DFT results

Compound & System & Functional & Remark & Change in ionization potential relative to the bare film (from the bulk VBM, averaged over both surfaces) [eV] \\
\hline
freestanding anatase-phase (I41/amd) TiO$_{2}$ nanosheet with (001) faces and 6 cation layers & 2×2 slab, coverage of 6 HF per 57 Å² on each face & r2SCAN+rVV10 & not checked against measurements; some molecules are loosely bound and turn easily; sensitive to the arrangement of H & 1.01 \\